At the r²SCAN+rVV10 level, the polar Pca2₁ phase of ZrO2 with 6.25 cat.% Sr and compensating vacancies on 3.12% of O sites (epitaxially strained to the (001) plane of the polar phase at +2% biaxial strain, in its own lowest-energy orientation, single Zr30Sr2O62 SQS) (remark: not checked against measurements) shows an energy relative to the polar orthorhombic Pca2_1 film of -17.8 meV per formula unit.

According to GGA-PBEsol, antipolar orthorhombic (Pbca) Hf0.5Zr0.5O2 with Ba on 3.12% of the cation sites and compensating vacancies on 1.56% of the O sites (clamped to the polar phase's (111) plane at 0% biaxial strain, in its own lowest orientation, one quasi-random Zr16Hf15BaO63 cell) (remark: not checked against measurements) has an energy relative to the polar orthorhombic Pca2_1 film of -13.6 meV per formula unit.

At the GGA-PBEsol level, Sc-doped antipolar orthorhombic Pbca HfO2 with 6.25% Sc on the cation sites and 1.56% charge-compensating O vacancies on the O sites (epitaxially strained to the (001) plane of the polar phase at -2% biaxial strain, in its own lowest-energy orientation, single Hf30Sc2O63 SQS) (remark: not checked against measurements) shows an energy relative to the polar orthorhombic Pca2_1 film of -43.9 meV per formula unit.

At the HSE06 on r²SCAN+rVV10 geometries level, N-doped monoclinic HfO2 (P21/c) with N on 3.12% of anion sites and charge-compensating vacancies on 1.56% of O sites (lattice-matched to the (111) plane of the polar phase at -2% biaxial strain, in its own lowest-energy orientation, Hf32O61N2 supercell) (remark: not checked against measurements; the monoclinic phase is strongly distorted) shows an energy relative to the polar orthorhombic Pca2_1 film of -22.1 meV per formula unit.

According to r2SCAN meta-GGA, antipolar orthorhombic (Pbca) ZrO2 with Ga on 6.25% of the cation sites and compensating vacancies on 1.56% of the O sites (clamped to the polar phase's (111) plane at -1% biaxial strain, in its own lowest orientation, one quasi-random Zr30Ga2O63 cell) (remark: not checked against measurements; the polar phase is strongly distorted) has an energy relative to the polar orthorhombic Pca2_1 film of 7.7 meV per formula unit.

According to r2SCAN meta-GGA, polar orthorhombic (Pca21) HfO2 with Al on 6.25% of the cation sites and Ta on 6.25% of the cation sites (epitaxially strained to the (001) plane of the polar phase at -2% biaxial strain, in its own lowest-energy orientation, single Hf28Al2Ta2O64 SQS) (remark: not checked against measurements) has an energy relative to the polar orthorhombic Pca2_1 film of -10.2 meV per formula unit.

According to r²SCAN+rVV10, ZrO2 (Pca2₁) doped with Ti at 12.5% of the cation sublattice (epitaxially strained to the (001) plane of the polar phase at -2% biaxial strain, in its own lowest-energy orientation, single Zr28Ti4O64 SQS) (remark: not checked against measurements) has an energy relative to the polar orthorhombic Pca2_1 film of -14.1 meV per formula unit.

According to HSE06 on r²SCAN+rVV10 geometries, monoclinic (P21/c) HfO2 with Sr on 6.25% of the cation sites and compensating vacancies on 3.12% of the O sites (clamped to the polar phase's (111) plane at +2% biaxial strain, in its own lowest orientation, one quasi-random Hf30Sr2O62 cell) (remark: not checked against measurements; the polar phase is strongly distorted) has an energy relative to the polar orthorhombic Pca2_1 film of 24.2 meV per formula unit.

At the HSE06 on r²SCAN+rVV10 geometries level, polar orthorhombic (Pca21) HfO2 with Y on 6.25% of the cation sites and Nb on 6.25% of the cation sites (epitaxially strained to the (001) plane of the polar phase at +2% biaxial strain, in its own lowest-energy orientation, single Hf28Y2Nb2O64 SQS) (remark: not checked against measurements) shows an energy relative to the polar orthorhombic Pca2_1 film of -10.0 meV per formula unit.

At the r²SCAN+rVV10 level, antipolar orthorhombic (Pbca) ZrO2 with La on 6.25% of the cation sites and Nb on 6.25% of the cation sites (clamped to the polar phase's (001) plane at 0% biaxial strain, in its own lowest orientation, one quasi-random Zr28La2Nb2O64 cell) (remark: not checked against measurements) shows an energy relative to the polar orthorhombic Pca2_1 film of -11.2 meV per formula unit.